Compound, Case, Method, Minimum molecule–sheet distance d(C_mol–H_sheet) [Å], O-C bond length in the molecule [Å], Largest shift in position of a sheet atom [Å], Total spin magnetic moment [μ_B]
"free-standing porous h-BN monolayer (one six-atom ring missing, 6 edge atoms capped with one H each) interacting with a single CO molecule", in its physisorption well on the way in, r2SCAN+rVV10, 3.06, 1.136, 0.22, 0.00